First-principles data

Task: estimate the DD-r²SCAN result for Tc on the Zr site in monoclinic ZrO2 [P2_1/c, #14] (lowest-energy configuration for each charge state) (remark: not checked against measurements).
Answer: transition level above valence band (0/-1) 4.39 eV, pressure coefficient of the transition level's height above the valence band (0/-1) 20 meV/GPa and pressure coefficient of the transition level's depth below the conduction band (0/-1) -18 meV/GPa

Q: What does r²SCAN+rVV10 give for the reaction Cl* + H* → HCl(g) (recombinative desorption) at neighbouring atoms of two dimers in one row (Ge-Cl and Ge-H) on otherwise clean Ge(001) 2×1 surface with one substitutional Sb atom dimerised with the first atom (periodic surface cell, 2.56 nm²) (remark: not checked against measurements)?
A: The reaction energy (to the separated products) is 2.05 eV.

Q: What does DFT-r2SCAN give for an O atom (bonded to 3 In and 1 Ga; 3.25 Å from the defect) at interstitial H (charge -1; as a hydroxyl; nearest metals Ga at 2.4 Å, Zn at 2.5 Å, Ga at 2.8 Å, Ga at 2.9 Å and In at 3.0 Å) in non-crystalline In–Ga–Zn oxide with [In]:[Ga]:[Zn] = 4:2:3 (remark: not checked against measurements; a learned potential made the glass; it may ionize in a larger cell; metals trap two of the electrons, and in HSE06 such forms are almost never as stable as charge +1; includes a lasting rearrangement of the glass; without the cell's charged background, about 0.2 eV higher per unit of positive charge; with the core hole its sign may differ)?
A: The initial-state O 1s binding-energy shift (relative to its element's mean in the defect-free film) is 0.50 eV and the initial-state O 1s binding-energy shift (relative to the same atom without the defect) is 0.08 eV.

Q: What does TASK on r²SCAN geometries give for P-doped Si3Ge (P-4m2, 6.25% of Ge sites substituted, 7.5×10²⁰ cm⁻³) (ordered alloy, periodically repeated neutral dopants, lattice constants fixed at the undoped r2SCAN values, no SOC) (remark: not checked against measurements)?
A: The energy of the conduction valley at 0.33 of the way from Γ to Z relative to the band edge (undoped host) is 0.254 eV and the change on doping in the energy of the conduction valley at 0.33 of the way from Γ to Z relative to the band edge is 0.018 eV.

Task: estimate the DFT-r2SCAN result for a Ga atom (bonded to 4 O; 3.00 Å from the defect) at an O vacancy holding one H (charge +1; as H on metal; the missing O was bonded to 2 In and 2 Zn; nearest metals Zn at 1.8 Å, In at 2.2 Å, Zn at 2.6 Å, In at 3.1 Å and Ga at 3.1 Å) in non-crystalline In–Ga–Zn oxide with [In]:[Ga]:[Zn] = 3:1:1 (remark: not checked against measurements; a learned potential made the glass; without the cell's charged background, about 0.2 eV higher per unit of positive charge; with the core hole its sign may differ).
Answer: initial-state Ga 1s binding-energy shift (relative to its element's mean in the defect-free film) -0.04 eV and initial-state Ga 1s binding-energy shift (relative to the same atom without the defect) -0.04 eV

Q: What does r²SCAN+rVV10 give for the reaction [C2H3O2]* + HfCp2Me2 → Me* + [C2H3O2]Hf(C5H5)2Me (HfCp2Me2 = bis(cyclopentadienyl)dimethylhafnium) at a full inhibitor layer of acetic acid (bound by AcOH + NH2* → C2H3O2* + NH3; 4.3 per nm²), less one molecule per cell, on a-Si3N4 surface bearing 4.3 NH2 groups and 4.3 NH groups per nm² (simulation cell cross-section 1.16 nm²) (remark: not checked against measurements; its edge-sharing tetrahedra may be unusually reactive; one patch of a glass that a learned potential made; the slab has a lower form)?
A: The transition-state energy (relative to the separated reactants) is 1.24 eV, the activation barrier (from the adsorbed state) is 2.17 eV, the reaction energy (from the separated reactants to the adsorbed products) is -1.51 eV and the reaction energy (from the separated reactants to the separated products) is -0.82 eV.

Task: estimate the DFT-r2SCAN result for an O atom (bonded to 1 Ga and 3 Zn; 2.76 Å from the defect) at an O vacancy (charge +2; the missing O was bonded to 2 Ga and 2 Zn; nearest metals Zn at 2.4 Å, Ga at 2.4 Å, Zn at 2.5 Å, Ga at 3.0 Å and Zn at 3.1 Å) in non-crystalline In–Ga–Zn oxide with [In]:[Ga]:[Zn] = 1:3:6 (remark: not checked against measurements; a learned potential made the glass; without the cell's charged background, about 0.2 eV higher per unit of positive charge; with the core hole its sign may differ).
Answer: initial-state O 1s binding-energy shift (relative to its element's mean in the defect-free film) -0.18 eV and initial-state O 1s binding-energy shift (relative to the same atom without the defect) 0.30 eV

Q: What does ωB97M-V//ωB97X-D3(BJ) give for the dissociative attachment process e + BiBr3 → Br + BiBr2⁻ in the gas phase (remark: not checked against measurements)?
A: The thermochemical threshold energy at 0 K is -0.06 eV.